formula & space group & system & theory & remark & result & measured \\
\hline
Sc2TiP3 & P-3m1 & - & r2SCAN & - & theoretical density 3.631 g/cm^3; avg. NN distance r$_{NN}$ 2.582 angstrom; lattice constant a 3.669 angstrom; c-axis length 9.048 angstrom; mean P-site bond distance (CN = 6) 2.601 angstrom & - \\
SrCaPt$_{6}$Al$_{4}$ intermetallic & #191 & - & r2SCAN & - & theoretical density 10.85 g/cm^3; avg. NN distance r$_{NN}$ 2.656 angstrom; lattice constant a 5.648 angstrom; c-axis length 7.789 angstrom; mean Al-site bond distance (CN = 6) 2.540 angstrom & - \\
ZrFe$_{2}$In$_{5}$ intermetallic & #139 & - & PBEsol & - & theoretical density 8.676 g/cm^3; avg. NN distance r$_{NN}$ 2.776 angstrom; lattice constant a 4.261 angstrom; c-axis length 16.38 angstrom; mean Fe-site bond distance (CN = 12) 2.838 angstrom & - \\
ZrTi5Ga2O2 & Amm2 & - & r2SCAN & - & theoretical density 5.950 g/cm^3; avg. NN distance r$_{NN}$ 2.230 angstrom; lattice constant a 8.421 angstrom; b-axis lattice constant 3.166 angstrom; c-axis length 10.51 angstrom; mean Ti-site bond distance (CN = 2) 2.115 angstrom & - \\
Ti$_{4}$AsSb$_{2}$Bi & #10 & - & PBEsol & - & theoretical density 7.324 g/cm^3; avg. NN distance r$_{NN}$ 2.618 angstrom; lattice constant a 6.693 angstrom; b-axis lattice constant 3.802 angstrom; c-axis length 6.782 angstrom; lattice parameter β (conventional cell) 109.2 ° & - \\
Mg$_{3}$Pd$_{4}$Al$_{2}$ intermetallic & #164 & - & r2SCAN & - & theoretical density 6.620 g/cm^3; avg. NN distance r$_{NN}$ 2.663 angstrom; lattice constant a 4.364 angstrom; c-axis length 8.405 angstrom; mean Al-site bond distance (CN = 14) 2.880 angstrom & - \\
Al$_{4}$NP$_{2}$Sb & #156 & - & r2SCAN & - & theoretical density 3.225 g/cm^3; avg. NN distance r$_{NN}$ 2.232 angstrom; lattice constant a 3.796 angstrom; c-axis length 12.61 angstrom; avg. 1NN shell distance (Al site) 2.324 angstrom & - \\
HfCaN$_{2}$O$_{8}$ & #147 & - & HSE06 & - & theoretical density 4.721 g/cm^3; avg. NN distance r$_{NN}$ 1.520 angstrom; lattice constant a 4.590 angstrom; c-axis length 7.223 angstrom; mean Ca-site bond distance (CN = 12) 2.735 angstrom & - \\
sodium copper lanthanum arsenide (NaCu$_{2}$LaAs$_{2}$) & #164 & - & r2SCAN & - & theoretical density 5.937 g/cm^3; avg. NN distance r$_{NN}$ 2.655 angstrom; lattice constant a 4.203 angstrom; c-axis length 8.024 angstrom; mean As-site bond distance (CN = 3) 2.430 angstrom & - \\
hafnium molybdenum carbide (Hf$_{5}$MoC$_{6}$) & #12 & - & r2SCAN & - & theoretical density 12.22 g/cm^3; avg. NN distance r$_{NN}$ 2.270 angstrom; lattice constant a 5.606 angstrom; b-axis lattice constant 9.713 angstrom; c-axis length 5.611 angstrom; lattice parameter β (conventional cell) 109.4 ° & - \\
ScGe2BiS5 & R3m & - & r2SCAN+rVV10 & - & theoretical density 4.536 g/cm^3; avg. NN distance r$_{NN}$ 2.557 angstrom; lattice constant a 3.755 angstrom; c-axis length 50.31 angstrom & - \\
CaRhO & P42/mmc & - & r2SCAN & - & theoretical density 5.656 g/cm^3; avg. NN distance r$_{NN}$ 2.118 angstrom; lattice constant a 3.871 angstrom; c-axis length 6.231 angstrom; mean O-site bond distance (CN = 2) 1.935 angstrom & - \\
Co$_{3}$NiAl$_{4}$ intermetallic & #156 & - & r2SCAN+rVV10 & - & theoretical density 5.604 g/cm^3; avg. NN distance r$_{NN}$ 2.490 angstrom; lattice constant a 2.661 angstrom; c-axis length 16.59 angstrom; mean Ni-site bond distance (CN = 12) 2.562 angstrom & - \\
CoNiCu & I4mm & - & r2SCAN & - & theoretical density 9.181 g/cm^3; avg. NN distance r$_{NN}$ 2.450 angstrom; lattice constant a 2.471 angstrom; c-axis length 10.73 angstrom; closest interatomic contact involving nickel 2.439 angstrom & - \\
In$_{2}$B$_{4}$PSb$_{5}$ & #156 & - & r2SCAN & - & theoretical density 5.691 g/cm^3; avg. NN distance r$_{NN}$ 2.303 angstrom; lattice constant a 3.481 angstrom; c-axis length 25.37 angstrom; mean B-site bond distance (CN = 4) 2.198 angstrom & - \\
AlCoSe3 & Cmc21 & - & r2SCAN & - & theoretical density 5.713 g/cm^3; avg. NN distance r$_{NN}$ 2.418 angstrom; lattice constant a 3.625 angstrom; b-axis lattice constant 18.96 angstrom; c-axis length 5.460 angstrom; mean Al-site bond distance (CN = 6) 2.551 angstrom & - \\
calcium metatantalate & #123 & - & HSE06 & - & theoretical density 6.866 g/cm^3; avg. NN distance r$_{NN}$ 2.032 angstrom; lattice constant a 3.908 angstrom; c-axis length 7.885 angstrom; mean Ca-site bond distance (CN = 12) 2.688 angstrom & - \\
CdCu$_{2}$GeTe$_{4}$ & #82 & - & r2SCAN & - & theoretical density 5.938 g/cm^3; avg. NN distance r$_{NN}$ 2.608 angstrom; lattice constant a 6.125 angstrom; c-axis length 12.26 angstrom; mean Cd-site bond distance (CN = 4) 2.809 angstrom & CdCu2GeTe4 (stannite, I-42m): density 6.12 g/cm³ (300 K, X-ray) \\
barium strontium zinc bromide (Ba$_{3}$SrZn$_{3}$Br$_{14}$) & #157 & - & r2SCAN & - & theoretical density 4.705 g/cm^3; avg. NN distance r$_{NN}$ 2.740 angstrom; lattice constant a 9.214 angstrom; c-axis length 8.711 angstrom; avg. 1NN shell distance (Br site) 2.889 angstrom & - \\
Be$_{8}$HfTa$_{3}$ intermetallic & #69 & - & r2SCAN & - & theoretical density 9.357 g/cm^3; avg. NN distance r$_{NN}$ 2.259 angstrom; lattice constant a 6.067 angstrom; b-axis lattice constant 7.327 angstrom; c-axis length 12.67 angstrom; mean Ta-site bond distance (CN = 12) 2.595 angstrom & - \\
PtSSe & #24 & - & r2SCAN & - & theoretical density 8.018 g/cm^3; avg. NN distance r$_{NN}$ 2.328 angstrom; lattice constant a 5.018 angstrom; b-axis lattice constant 5.463 angstrom; c-axis length 9.252 angstrom; mean Pt-site bond distance (CN = 4) 2.347 angstrom & - \\
DyPdAl$_{2}$ intermetallic & #63 & - & PBEsol & - & theoretical density 7.199 g/cm^3; avg. NN distance r$_{NN}$ 2.637 angstrom; lattice constant a 4.293 angstrom; b-axis lattice constant 9.979 angstrom; c-axis length 6.954 angstrom; mean Pd-site bond distance (CN = 9) 2.733 angstrom & - \\
Na4SnP2 & R-3m & - & r2SCAN & - & theoretical density 2.493 g/cm^3; avg. NN distance r$_{NN}$ 2.755 angstrom; lattice constant a 4.886 angstrom; c-axis length 26.34 angstrom; mean Sn-site bond distance (CN = 2) 2.512 angstrom & - \\
Na$_{2}$AgPd$_{3}$Al$_{4}$ intermetallic & #115 & - & r2SCAN & - & theoretical density 5.125 g/cm^3; avg. NN distance r$_{NN}$ 2.640 angstrom; lattice constant a 4.315 angstrom; c-axis length 10.11 angstrom; mean Na-site bond distance (CN = 18) 3.364 angstrom & - \\
beta-W-type InNb$_{3}$ & - & uniaxial [110] strain of -0.75% & r2SCAN & - & theoretical density 8.726 g/cm^3; avg. NN distance r$_{NN}$ 2.724 angstrom; smallest first-neighbour distance of indium 2.955 angstrom; first-shell In bond distance (max.) 2.989 angstrom; mean lateral strain ε$_{lat}$ 0.477 % & - \\
Sb$_{4}$N$_{6}$Se & #58 & - & HSE06 & - & theoretical density 4.548 g/cm^3; avg. NN distance r$_{NN}$ 1.991 angstrom; lattice constant a 6.877 angstrom; b-axis lattice constant 8.499 angstrom; c-axis length 8.122 angstrom; mean Se-site bond distance (CN = 2) 2.508 angstrom & - \\
PtNi intermetallic & #198 & - & r2SCAN & - & theoretical density 15.55 g/cm^3; avg. NN distance r$_{NN}$ 2.547 angstrom; lattice constant a 4.768 angstrom; mean Ni-site bond distance (CN = 7) 2.552 angstrom & - \\
HfAuMn intermetallic & #107 & - & PBEsol & not the ground state & theoretical density 14.14 g/cm^3; avg. NN distance r$_{NN}$ 2.781 angstrom; lattice constant a 3.340 angstrom; c-axis length 9.064 angstrom; mean Au-site bond distance (CN = 14) 2.991 angstrom & - \\
Lu$_{2}$SiSe & #166 & - & r2SCAN & - & theoretical density 8.235 g/cm^3; avg. NN distance r$_{NN}$ 2.813 angstrom; lattice constant a 4.005 angstrom; c-axis length 19.90 angstrom; mean Lu-site bond distance (CN = 6) 2.847 angstrom & - \\
Ta$_{2}$Au intermetallic & #12 & - & r2SCAN & - & theoretical density 17.41 g/cm^3; avg. NN distance r$_{NN}$ 2.789 angstrom; lattice constant a 10.52 angstrom; b-axis lattice constant 3.435 angstrom; c-axis length 6.157 angstrom; lattice parameter β (conventional cell) 106.6 ° & - \\
rubidium copper selenide (RbCuSe) & #194 & - & PBEsol & - & theoretical density 4.963 g/cm^3; avg. NN distance r$_{NN}$ 2.765 angstrom; lattice constant a 4.146 angstrom; c-axis length 10.25 angstrom; mean Rb-site bond distance (CN = 12) 3.506 angstrom & - \\
Ta4InGa & C2/m & - & r2SCAN & - & theoretical density 13.92 g/cm^3; avg. NN distance r$_{NN}$ 2.831 angstrom; lattice constant a 9.635 angstrom; b-axis lattice constant 3.489 angstrom; c-axis length 6.898 angstrom; lattice parameter β (conventional cell) 110.8 ° & - \\